HSE06 (relaxed in HSE06) gives an O vacancy in amorphous InGaZnO4 of low density (4.75 g/cm³) (mean over sites) (remark: a learned potential made the glass; not checked against measurements; the RPA puts such levels lower in energy) a (+2/0) charge transition level below the CBM of 0.42 eV.